{"formula": "FePtSb₆", "sg": "C2/m", "xc": "PET-OMat-S (machine-learned potential)", "shear modulus (Hill average) [GPa]": 51.58, "Young's modulus (Hill average) [GPa]": 128.7, "Poisson's ratio (Hill average)": 0.248, "longitudinal speed of sound in a polycrystal [km/s]": 4.361, "transverse speed of sound in a polycrystal [km/s]": 2.525, "elastic Debye temperature [K]": 284.7}
{"formula": "Hg3S2Se", "sg": "R3m", "xc": "GGA-PBEsol", "shear modulus (Hill average) [GPa]": 14.97, "Young's modulus (Hill average) [GPa]": 41.26, "elastic constant C11 [GPa]": 77.99, "elastic constant C12 [GPa]": 49.55, "elastic constant C13 [GPa]": 41.10, "elastic constant C33 [GPa]": 89.39}
{"formula": "LaCo2GeSb", "sg": "P4/nmm", "xc": "PET-OMat-S (machine-learned potential)", "shear modulus (Hill average) [GPa]": 42.12, "Young's modulus (Hill average) [GPa]": 111.4, "elastic constant C11 [GPa]": 167.9, "elastic constant C12 [GPa]": 57.57, "elastic constant C13 [GPa]": 85.33, "elastic constant C33 [GPa]": 151.6}
{"formula": "AlGaN₂", "sg": "P3̄m1", "xc": "optPBE-vdW", "shear modulus (Hill average) [GPa]": 171.0, "Young's modulus (Hill average) [GPa]": 411.0, "elastic constant C11 [GPa]": 512.1, "elastic constant C12 [GPa]": 114.8, "elastic constant C13 [GPa]": 62.67}
{"formula": "BrCo₂Li₅S₄", "sg": "Imm2", "xc": "PET-OMat-S (machine-learned potential)", "shear modulus (Hill average) [GPa]": 15.83, "Young's modulus (Hill average) [GPa]": 40.16, "Poisson's ratio (Hill average)": 0.268, "longitudinal speed of sound in a polycrystal [km/s]": 4.101, "transverse speed of sound in a polycrystal [km/s]": 2.309, "elastic Debye temperature [K]": 298.6}
{"formula": "Fe₂Pb", "sg": "P3̄m1", "xc": "PET-OMat-S (machine-learned potential)", "shear modulus (Hill average) [GPa]": 10.42, "Young's modulus (Hill average) [GPa]": 30.17, "elastic constant C11 [GPa]": 118.3, "elastic constant C12 [GPa]": 98.30, "elastic constant C13 [GPa]": 68.85, "elastic constant C33 [GPa]": 146.8}
{"formula": "O₃Y₄", "sg": "I4/mmm", "xc": "MACE-MPA-0 (machine-learned potential)", "shear modulus (Hill average) [GPa]": 54.99, "Young's modulus (Hill average) [GPa]": 142.2, "elastic constant C11 [GPa]": 184.4, "elastic constant C12 [GPa]": 83.73, "elastic constant C13 [GPa]": 85.19, "elastic constant C33 [GPa]": 155.4}
{"formula": "BaZrN2", "sg": "I-42d", "xc": "PET-MAD-S 1.6 (machine-learned potential)", "shear modulus (Hill average) [GPa]": 26.10, "Young's modulus (Hill average) [GPa]": 71.12, "elastic constant C11 [GPa]": 184.5, "elastic constant C12 [GPa]": 64.27, "elastic constant C13 [GPa]": 73.42, "elastic constant C33 [GPa]": 76.28}
{"formula": "CMn₂Si₂Ti₂", "sg": "I4/mmm", "case": "keeping the Mn₂Zr₂CSi₂ lattice", "xc": "PET-OMat-S (machine-learned potential)", "shear modulus (Hill average) [GPa]": 60.95, "Young's modulus (Hill average) [GPa]": 150.2, "elastic constant C11 [GPa]": 227.4, "elastic constant C12 [GPa]": 79.37, "elastic constant C13 [GPa]": 25.40, "elastic constant C33 [GPa]": 155.5}
{"formula": "Fe₅Ni₃PdPt", "sg": "Amm2", "xc": "PET-OMat-S (machine-learned potential)", "shear modulus (Hill average) [GPa]": 84.03, "Young's modulus (Hill average) [GPa]": 214.1, "Poisson's ratio (Hill average)": 0.274, "longitudinal speed of sound in a polycrystal [km/s]": 5.140, "transverse speed of sound in a polycrystal [km/s]": 2.867, "elastic Debye temperature [K]": 411.8}
{"formula": "FeY", "sg": "P6₃/mmc", "xc": "PET-OMat-S (machine-learned potential)", "shear modulus (Hill average) [GPa]": 28.63, "Young's modulus (Hill average) [GPa]": 76.88, "elastic constant C11 [GPa]": 117.1, "elastic constant C12 [GPa]": 54.42, "elastic constant C13 [GPa]": 46.40, "elastic constant C33 [GPa]": 227.2}
{"formula": "CuHgScTe₃", "sg": "Cm", "xc": "GGA-PBEsol", "shear modulus (Hill average) [GPa]": 7.66, "Young's modulus (Hill average) [GPa]": 21.81, "Poisson's ratio (Hill average)": 0.424, "longitudinal speed of sound in a polycrystal [km/s]": 3.063, "transverse speed of sound in a polycrystal [km/s]": 1.112}
{"formula": "Al₅CoPt₂", "sg": "I4/mmm", "xc": "EAM (force field)", "shear modulus (Hill average) [GPa]": 50.80, "Young's modulus (Hill average) [GPa]": 136.4, "elastic constant C11 [GPa]": 199.5, "elastic constant C12 [GPa]": 128.6, "elastic constant C13 [GPa]": 117.6, "elastic constant C33 [GPa]": 181.0}
{"formula": "MoTa₇", "sg": "R3̄m", "xc": "EAM (force field)", "shear modulus (Hill average) [GPa]": 73.44, "Young's modulus (Hill average) [GPa]": 196.3, "elastic constant C11 [GPa]": 306.8, "elastic constant C12 [GPa]": 152.8, "elastic constant C13 [GPa]": 140.3, "elastic constant C33 [GPa]": 317.6}
{"formula": "Au₅BiNi", "sg": "P4/mmm", "xc": "LDA", "remark": "doubtful", "shear modulus (Hill average) [GPa]": 27.00, "Young's modulus (Hill average) [GPa]": 76.00, "Poisson's ratio (Hill average)": 0.408}
{"formula": "Al₂MgTe₄", "sg": "Ama2", "case": "keeping the MgGa₂Te₄ lattice", "xc": "MACE-MPA-0 (machine-learned potential)", "shear modulus (Hill average) [GPa]": 13.86, "Young's modulus (Hill average) [GPa]": 35.98, "Poisson's ratio (Hill average)": 0.298, "longitudinal speed of sound in a polycrystal [km/s]": 3.403, "transverse speed of sound in a polycrystal [km/s]": 1.826, "elastic Debye temperature [K]": 188.1}